{"compound": "monoclinic Co₂Cu₅", "space_group": "C2/m, monoclinic", "method": "r²SCAN+rVV10", "atomic volume [Å3/atom]": 11.1}